Ca₄TeS₃ in Pm-3m by r2SCAN meta-GGA => shear modulus 37 GPa, Young's modulus 90 GPa
Pt₂CuSn in I4/mmm by r2SCAN meta-GGA => density 15.33 g/cm³, energy above competing phases 43 meV/atom, cohesive energy 4.99 eV/atom, states at Fermi level 0.25 per eV per atom
C₁₇H₁₇O₂N in P-1 by G0W0 with the Bethe-Salpeter equation (from r2SCAN) (remark: estimated for the indirect exciton, with the direct one at 3.97 eV) => calculated optical gap by G0W0 and the Bethe-Salpeter equation 3.75 eV
TlScS₂ in P6₃/mmc by r2SCAN meta-GGA => net moment 0.0 μB/atom
VO in Pmmn by r2SCANh => band gap by r2SCANh 2.88 eV, excess of the least direct gap over the band gap by r2SCANh 0.41 eV
TlBi₂F₇ in Cmmm by r2SCAN+rVV10 => energy of formation -2.5 eV/atom
YMn8Ga4 in I-4m2 by r2SCAN meta-GGA => volume 16 Å³/atom
beta-NaFeO2-type magnesium tin nitride by r2SCAN meta-GGA => net moment 0.0 μB/atom
Ti₄WC₄ in I4/m by DFT (PBEsol) => density 7.16 g/cm³, energy above competing phases 46 meV/atom, states at Fermi level 0.41 per eV per atom
metaarsenic acid in P-1 by r2SCAN+rVV10 => energy of formation -1.2 eV/atom
BiInS₃ in P2₁/m by r2SCAN meta-GGA => electronic permittivity by r2SCAN 9.22
Li₄Ti₇O₁₆ in Pnnm by r2SCAN+U => density 3.55 g/cm³, energy above competing phases 17 meV/atom
TiVGeC in P6₃mc by r2SCAN meta-GGA => density 6.10 g/cm³, energy above competing phases 11 meV/atom, cohesive energy 5.92 eV/atom, states at Fermi level 0.43 per eV per atom
tetragonal Fe2B in I4/mcm, (111) surface by r2SCAN meta-GGA => surface energy 2.8 J/m2
ZrTaSb in I4/mmm by r2SCAN meta-GGA => shear strain at the peak stress 20 %, ideal shear strength of the (001) planes along a 6.08 GPa
silicon ditelluride in Ibam, (110) facet by r2SCAN+rVV10 => surface energy 0.1 J/m2
Sn₃Se₄ in C2/m by r2SCAN+rVV10 => net moment 0.0 μB/atom
Ti4GaC2 in Cmcm by r2SCAN meta-GGA => net moment 0.0 μB/atom
ZrTi₂Ge in Cmcm by r2SCAN, harmonic => lowest optical phonon at Γ (negative if imaginary) by r2SCAN 100 cm⁻¹, highest phonon at Γ without the LO shift by r2SCAN 290 cm⁻¹, lowest phonon among the waves that double the cell (negative if imaginary) by r2SCAN 60 cm⁻¹, most imaginary phonon (negative, or 0 if there is none) by r2SCAN 0 cm⁻¹, top of the phonon spectrum by r2SCAN 291 cm⁻¹, mean phonon frequency by r2SCAN 189 cm⁻¹
ZrMoN in P4/nmm, (001) surface by r2SCAN meta-GGA => surface energy 1.5 J/m2
Ni₇Pd₃ in C2/m by OFR2 => density 10.28 g/cm³, states at Fermi level 1.42 per eV per atom
Nd2Zr3O8Br2 in Pbcn by r2SCAN+rVV10 => bulk modulus 80 GPa
RuP3 in P-1 by r2SCAN meta-GGA => net moment 0.0 μB/atom
Hf₅Ge₃ in P6₃/mcm, (0001) facet by r2SCAN meta-GGA => surface energy 1.9 J/m2